formula  symmetry  functional  result
GdNiSb2  P4/nmm  PBEsol  magnetic moment 1.75 μB per atom
Ni2PtSi4Ti  Pm  PET-OMat-S (machine-learned potential)  bulk elastic modulus 148 GPa